When the rhenium silicide Re<sub>3</sub>Si (Pm-3n) is calculated with PET-OMat-S (machine-learned potential), the E<sub>form</sub> is 0.3 eV per atom. In the lab, Re3Si (phase not stated) shows a formation enthalpy of -0.137 eV/atom (298 K).
When the titanium tungsten niobium carbide TiW<sub>2</sub>Nb<sub>3</sub>C<sub>3</sub> (R3) is calculated with r2SCAN meta-GGA, the E<sub>form</sub> is -0.5 eV per atom.